First-principles data

| Compound | Symmetry | Method | Remark | Mixing energy relative to B2NP and B2NAs in the Pmn21 structure [meV atom⁻¹] |
|---|---|---|---|---|
| B4N2AsP | Pm | HSEsol | doubtful: the cell and its end members may not have kept one structure | 6.743 |